{"formula": "4H-silicon carbide", "case": "S on the Si site (S_Si), 4H polytype, charge -2, C1 symmetry, atom: the defect's S, with 2 C as neighbours", "xc": "r2SCAN", "C–S–C valence angle [°]": 119}